HSE06 run on Ba3ScHf2O9 in P-3m1, Nb substituting for Hf, 1 in 4 finished: substitution energy = -1.33 eV
HSE06 run on Al2Cu2AgPt3 in Pmmm, cadmium dopant on a copper site, substitution level 1/8 finished: substitution energy = 0.56 eV